Calculated properties

CaNiP2O7 [P-1]
functional: r²SCAN+U
elastic constant (C24): -8.9 GPa
elastic constant (C25): -1.1 GPa
elastic constant (C26): 19.2 GPa
elastic constant (C34): -14.4 GPa
elastic constant (C35): -10.3 GPa
elastic constant (C36): -15.0 GPa

ordered Sr4.5Ca0.5Si3 [I4/m]
functional: DFT (r2SCAN)
elastic constant (C16): -1.6 GPa

lithium metaborate (LiBO2) [I-42d]
functional: DFT (r2SCAN)
elastic constant (C11): 343 GPa
elastic constant (C12): 41.7 GPa
elastic constant (C13): 135 GPa
elastic constant (C33): 241 GPa
elastic constant (C44): 174 GPa
elastic constant (C66): 108 GPa

Hf2Ti3Bi2 [C2/m]
functional: DFT (r2SCAN)
elastic constant (C44): 69.9 GPa
elastic constant (C55): 52.4 GPa
elastic constant (C66): 80.8 GPa
elastic constant (C15): 15.1 GPa
elastic constant (C25): 10.7 GPa
elastic constant (C35): -0.5 GPa

NbO2 [C2/m]
functional: DFT (r2SCAN)
elastic constant (C44): 39.1 GPa
elastic constant (C55): 47.6 GPa
elastic constant (C66): 51.5 GPa
elastic constant (C15): -3.8 GPa
elastic constant (C25): 2.4 GPa
elastic constant (C35): -4.2 GPa

Ca3YZr2N6 [C2/m]
functional: DFT (r2SCAN)
elastic constant (C11): 311 GPa
elastic constant (C12): 92.6 GPa
elastic constant (C13): 77.6 GPa
elastic constant (C22): 311 GPa
elastic constant (C23): 77.5 GPa
elastic constant (C33): 286 GPa

Ba2SrUO6 [P21/c]
functional: DFT (r2SCAN)
elastic constant (C11): 157 GPa
elastic constant (C12): 78.9 GPa
elastic constant (C13): 74.4 GPa
elastic constant (C22): 143 GPa
elastic constant (C23): 61.3 GPa
elastic constant (C33): 153 GPa

Y2CoNiGa4 [Amm2]
functional: DFT (r2SCAN)
elastic constant (C11): 163 GPa
elastic constant (C12): 106 GPa
elastic constant (C13): 49.6 GPa
elastic constant (C22): 167 GPa
elastic constant (C23): 64.9 GPa
elastic constant (C33): 130 GPa

ZnNbF6 [P-1]
functional: DFT (r2SCAN)
elastic constant (C45): -4.3 GPa
elastic constant (C46): 8.9 GPa
elastic constant (C56): -16.5 GPa

Pd4AgSn [C2/m]
functional: DFT (r2SCAN)
elastic constant (C46): -3.4 GPa

Mn2Rh4GaGe [R-3m]
functional: DFT (r2SCAN)
elastic constant (C11): 342 GPa
elastic constant (C12): 142 GPa
elastic constant (C13): 131 GPa
elastic constant (C33): 356 GPa
elastic constant (C44): 90.5 GPa
elastic constant (C14): -13.1 GPa

Ba2CaIn2Bi4 [C2/m]
functional: r²SCAN+rVV10
elastic constant (C46): 2.9 GPa